crystal  symmetry  case  functional  remark  result
AuAl8  I4/mmm  (001) surface, 4.0 Å film  DFT (LDA)  doubtful: it includes the strain energy of another functional's geometry  E_surf 1.08 J m-2
ScZr2Zn6  P6/mmm  -  DFT-r2SCAN  -  lattice constant a 7.421 Å; unit-cell parameter c 3.218 Å; density 6.704 g/cm3; nearest-neighbor distance averaged over all atoms 2.631 Å; shortest interatomic contact 2.470 Å
B3 beryllium monosulfide  -  Sn_{S} defect, 1 in 16  DFT-r2SCAN  -  total spin magnetic moment of the cell 1.998 Bohr magnetons; maximum site-projected spin moment 0.603 Bohr magnetons
Ge2TeS3  C2  -  DFT-HSE06  -  average volume per atom 27.8 A^3/atom
MgHf4N5  I4/m  (001) surface, 8.9 Å film  PET-OMat-S (machine-learned potential)  -  E_surf 1.18 J m-2
MgPb3SnS5  R3m  (11-20) surface, 8.1 Å film  TASK  doubtful: the cells may differ in a second way, such as a distortion that only some of them made, so their differences needn't come from the stated change  E_vac − E_CBM 2.12 eV
SrBi2O4  R-3m  Sn_{Bi} defect, 1 in 8  rVV10  doubtful: the moment doesn't fit the electron count, so bands are partly filled on this k-mesh  total spin magnetic moment of the cell 0.556 Bohr magnetons; maximum site-projected spin moment 0.025 Bohr magnetons
(0001) InSn3 surface  P63/mmc  10.9 Å film  DFT-r2SCAN  doubtful  DOS near E_F (about ±0.2 eV) 0.428 states/eV per atom
(110) Ga2SnTe surface  I-42d  8.7 Å film  HLE16  -  E_vac − E_CBM 4.49 eV
KNa4I5  I4/mmm  -  HSEsol  -  calculated smallest direct gap 4.441 eV
ZrSSe  Pmn21  v_{Se}^{×} defect (site 2 of 2), 24-atom cell, from the pure elements  SOGGA  doubtful: it includes the strain energy of another functional's geometry  formation enthalpy 3.28 eV
(11-20) Mg2HgZnTe4 surface  P3m1  11.2 Å film  DFT-r2SCAN  -  ionization potential 5.57 eV
HfAuIn  P-6m2  Al substituting for In, 1 in 12  DFT-PBEsol  -  substitution energy E_sub -0.68 eV
MgNi3  P63/mmc  -  DFT (LDA)  -  DOS near E_F (about ±0.2 eV) 1.105 states/eV per atom; degree of spin polarisation around E_F -48.40 %; maximum site-projected spin moment 0.378 Bohr magnetons
CdGePAs  Cc  (010) surface, 16.5 Å film  DFT (LDA)  -  E_vac − E_CBM 4.62 eV
Ti2V2W3  R-3m  neutral vanadium on the tungsten site (8-fold site), 28-atom cell, from the pure elements  r²SCAN+rVV10  -  formation enthalpy 0.23 eV